Q: What does r2SCAN meta-GGA give for hexagonal GdZrNi2As2 [P63/mmc, hexagonal]?
A: The mean atomic volume is 17.2 Å³ per atom.

Q: What does HSE06+D3 give for tetragonal BaCdSbF [P4/nmm, tetragonal]?
A: The net magnetic moment μ is 0.00 μB/atom.

Task: estimate the r2SCAN meta-GGA result for monoclinic Cd31TiO16Te16 [C2, monoclinic].
Answer: formation energy -0.82 eV per atom

Task: estimate the HSE06 hybrid DFT result for orthorhombic RbNd2AgS4 [Cmcm, orthorhombic] (remark: 4f levels left out).
Answer: computed band-gap energy 2.13 eV

Task: estimate the r2SCAN meta-GGA result for orthorhombic MgTi2O4 [Cmcm, orthorhombic] (without spin polarization).
Answer: formation energy -3.07 eV per atom

Task: estimate the r2SCAN meta-GGA result for the (104) surface plane of tetragonal Hf3TaRu4 [P4/mmm, tetragonal].
Answer: surface formation energy 2.34 J m⁻²

Q: What does r2SCAN meta-GGA give for C15 YIr2 [Fd-3m, cubic]?
A: The net magnetic moment μ is 0.00 μB/atom.

Q: What does r2SCAN meta-GGA give for Ba2Mg6Ge3 [P-62m] (elements: metals)?
A: The lowest antisite pair formation energy is 0.97 eV.

Task: estimate the HSE06 hybrid DFT result for pyrite-type MgSe2 [Pa-3].
Answer: computed minimum direct energy gap 2.86 eV and computed band gap including spin-orbit coupling 2.62 eV

Task: estimate the r2SCAN meta-GGA result for Ca4Ga2N [I41/amd].
Answer: ρ 3.24 g/cm3, energy relative to competing phases 5 meV per atom, E_coh 3.38 eV per atom and density of states at the Fermi energy 0.29 per eV per atom

Q: What does r2SCAN meta-GGA give for tetragonal Fe47NiGe16 [I4/mmm, tetragonal]?
A: The maximum local magnetic moment is 2.77 μB, the saturation magnetic polarisation Js is 1.82 T, the absolute value of the spin polarization at EF is 9 % and the FM stabilisation energy against the most favourable competing order is 50 meV per magnetic atom.

Q: What does HSE06 hybrid DFT give for monoclinic Bi2AsSe2 [C2/m, monoclinic]?
A: The computed minimum direct energy gap is 0.54 eV.